Sb₂Se₂Te (R-3m, rhombohedral), 2D slab, 1 layer
functional: PBE+D3(BJ)
mean distance to the closest neighbouring atom: 2.872 Å
separation of the outermost nuclei along the surface normal: 7.183 Å
a: 4.079 Å

Bi₂In₂Ni₃ (C2/m, monoclinic), (001)-oriented surface, 10.4 Å film
functional: GGA-PBE
mean distance to the closest neighbouring atom: 2.605 Å
extent of the slab's atomic coordinates along the surface normal: 8.915 Å
min. internuclear distance: 2.491 Å

GeSb₂Se₄ (R-3m, rhombohedral), (10-11)-oriented surface, 3.5 Å film
functional: GGA-PBE
mean distance to the closest neighbouring atom: 2.621 Å
extent of the slab's atomic coordinates along the surface normal: 2.713 Å
min. internuclear distance: 2.534 Å

α-quartz germania (P3₂21, trigonal), (0001)-oriented surface, 11.4 Å film
functional: GGA-PBEsol
mean distance to the closest neighbouring atom: 1.744 Å
extent of the slab's atomic coordinates along the surface normal: 8.774 Å
min. internuclear distance: 1.737 Å

CsRbSe (P4/nmm), (100) surface, 5.7 Å film
functional: GGA-PBEsol
mean distance to the closest neighbouring atom: 3.365 Å
extent of the slab's atomic coordinates along the surface normal: 3.267 Å
min. internuclear distance: 3.296 Å

In₂SeS (R3m, rhombohedral), 2D slab, 2 layers
functional: PBE+D3(BJ)
mean distance to the closest neighbouring atom: 2.599 Å
separation of the outermost nuclei along the surface normal: 13.39 Å
average layer spacing d_avg: 8.020 Å

L12 FeNi₃, (111)-oriented surface, 6.0 Å film
functional: GGA-PBEsol
mean distance to the closest neighbouring atom: 2.435 Å
extent of the slab's atomic coordinates along the surface normal: 3.985 Å
min. internuclear distance: 2.429 Å

W (Im-3m), (110) surface, 8.9 Å film
functional: GGA-PBEsol
mean distance to the closest neighbouring atom: 2.672 Å
extent of the slab's atomic coordinates along the surface normal: 6.554 Å
min. internuclear distance: 2.672 Å

MoTa (Cmmm, orthorhombic), (010)-oriented surface, 6.9 Å film
functional: GGA-PBEsol
mean distance to the closest neighbouring atom: 2.721 Å
extent of the slab's atomic coordinates along the surface normal: 4.649 Å
min. internuclear distance: 2.705 Å

δ′-niobium nitride (P6₃/mmc, hexagonal), (11-20)-oriented surface, 4.5 Å film
functional: GGA-PBE
mean distance to the closest neighbouring atom: 2.038 Å
extent of the slab's atomic coordinates along the surface normal: 2.931 Å
min. internuclear distance: 2.005 Å

AlGa₂As₂Sb (Pmn2₁, orthorhombic), (100)-oriented surface, 4.1 Å film
functional: GGA-PBEsol
mean distance to the closest neighbouring atom: 2.447 Å
extent of the slab's atomic coordinates along the surface normal: 2.958 Å
min. internuclear distance: 2.404 Å

CoTi (Pm-3m), (110) surface, 12.5 Å film
functional: GGA-PBEsol
remark: doubtful
mean distance to the closest neighbouring atom: 2.473 Å
extent of the slab's atomic coordinates along the surface normal: 10.47 Å
min. internuclear distance: 2.347 Å